Calculated properties

reaction W((CH3)3CN)* → W(CH3C(CH2)(CH3)N)* + H* on W(110)
functional: harmonic transition-state theory on RPBE//rev-vdW-DF2
remark: a bond is so stretched that an adsorbate may be little more than its pieces; a ligand is bound by another atom than usual; the barrier may be too low, as DFT didn't follow the whole path
log10(k_1/s⁻¹), forward step, T = 200 °C: 6.1
log10(k_1/s⁻¹), forward step, T = 300 °C: 7.2
log10(k_1/s⁻¹), forward step, T = 400 °C: 8.0

CNH2* dissociation to CNH* and H* on Mo/Si-terminated t-MoSi2(110)
functional: harmonic transition-state theory on optB88-vdW//rev-vdW-DF2
remark: the same calculation in rev-vdW-DF2 missed its lab check on barriers
log10(k_1/s⁻¹), forward step, T = 200 °C: 1.1
log10(k_1/s⁻¹), forward step, T = 300 °C: 3.3
log10(k_1/s⁻¹), forward step, T = 400 °C: 4.8
log10 of the backward rate constant in site⁻¹ s⁻¹ at 300 °C and unit coverages: 5.7

the reaction Rh(MeCp)(chd)* + O* → Rh(chd)* + cyclo[C(CH3)(O)CHCHCHCH]* on Rh(100), chd: 1,3-cyclohexadiene
functional: harmonic transition-state theory on RPBE//rev-vdW-DF2
remark: an adsorbed state has a lower form, perhaps behind a barrier; the path may rise further; only an estimate, as no saddle converged
log10(k_f/s⁻¹) at 200 °C, per site at unit coverages: 6.2
log10(k_f/s⁻¹) at 300 °C, per site at unit coverages: 7.2
log10(k_f/s⁻¹) at 400 °C, per site at unit coverages: 7.8

elementary step cyclo[CCHCHCHCH]* + O* -> cyclo[CCCHCHCH]* + OH* on the Ir(100) surface
functional: harmonic transition-state theory on optB88-vdW//rev-vdW-DF2
remark: the same calculation in rev-vdW-DF2 missed its lab check on barriers
log10(k_f/s⁻¹) at 200 °C, per site at unit coverages: 2.3
log10(k_f/s⁻¹) at 300 °C, per site at unit coverages: 4.1
log10(k_f/s⁻¹) at 400 °C, per site at unit coverages: 5.4
log10 of the backward rate constant in site⁻¹ s⁻¹ at 300 °C and unit coverages: 3.5

SiI(ads) → I(ads) + Si(ads) on CoSi2(110) (Co/Si termination)
functional: harmonic transition-state theory on r2SCAN+rVV10//rev-vdW-DF2
remark: the same calculation in rev-vdW-DF2 missed its lab check on barriers
log10(k_1/s⁻¹), forward step, T = 200 °C: 7.0
log10(k_1/s⁻¹), forward step, T = 300 °C: 8.0
log10(k_1/s⁻¹), forward step, T = 400 °C: 8.7
log10 of the backward rate constant in site⁻¹ s⁻¹ at 300 °C and unit coverages: 8.5

reaction Ru(C6H6)(tmm)* → Ru(CH2C(CH)CH2)(C6H6)* + H* on Ru(0001) precovered with 10.1 H per nm², 1.59 nm² cell, tmm: trimethylenemethane
functional: harmonic transition-state theory on RPBE//rev-vdW-DF2
remark: the search may have missed a lower arrangement of the layer; may be too fast, as any rise to the separated fragments isn't counted; the reactant is unbound in this method, so this means little
log10(k_1/s⁻¹), forward step, T = 200 °C: 10.7
log10(k_1/s⁻¹), forward step, T = 300 °C: 11.1
log10(k_1/s⁻¹), forward step, T = 400 °C: 11.3

reaction Ru(C6H6)(chd)* → Ru(cyclo[CCHCHCHCHCH])(chd)* + H* on Al-terminated RuAl(100) precovered with 1.9 CH3CH(CH2)CH3 per nm², 1.61 nm² cell, chd: 1,3-cyclohexadiene
functional: harmonic transition-state theory on r2SCAN+rVV10//rev-vdW-DF2
remark: the same calculation in rev-vdW-DF2 missed its lab check on clean surfaces' barriers; the barrier may be too low, as DFT didn't follow the whole path; may be too fast, as any rise to the separated fragments isn't counted
log10(k_1/s⁻¹), forward step, T = 200 °C: 7.9
log10(k_1/s⁻¹), forward step, T = 300 °C: 8.8
log10(k_1/s⁻¹), forward step, T = 400 °C: 9.4

reaction MoH2(EtCp)2* → MoH2(cyclo[C(CHCH3)CHCHCHCH])(EtCp)* + H* on Mo(110) precovered with 9.1 O per nm², A = 1.75 nm²
functional: harmonic transition-state theory on RPBE//rev-vdW-DF2
remark: an adsorbate's ring lies on the surface, and has nearly left its metal; may be too fast, as any rise to the separated fragments isn't counted
log10(k_1/s⁻¹), forward step, T = 200 °C: 5.8
log10(k_1/s⁻¹), forward step, T = 300 °C: 6.9
log10(k_1/s⁻¹), forward step, T = 400 °C: 7.6